K5NaP2 in Pmmn, orthorhombic by r2SCAN+rVV10 => cell volume per atom 32.0 Å3/atom
Ca2V3O5 in P4_2/m, tetragonal by DFT (r2SCAN) => cell volume per atom 11.3 Å3/atom